{"formula": "amorphous phase of InGaZnO4 (3 K/ps quench)", "case": "O atom (bonded to 1 In and 2 Ga at 1.83 to 2.14 Å), defect-free, melt-quenched sample 4", "xc": "r²SCAN with semicore states", "remark": "such values missed their lab check; a learned potential made the glass", "¹⁷O C_Q [MHz]": 6.21}